Computed values

| Crystal | Symmetry | System | Theory | Remark | Vertical emission energy for radiative hole capture at charge state 0 [eV] |
|---|---|---|---|---|---|
| monoclinic HfO2 | P21/c | F on O's site, on the O site with 3 Hf neighbours at a mean 2.08 Å, net spin 0 μB at charge +1 and 1 μB at charge 0 | HSE06 | the host also self-traps holes; such energies were too low in their lab check | 4.52 |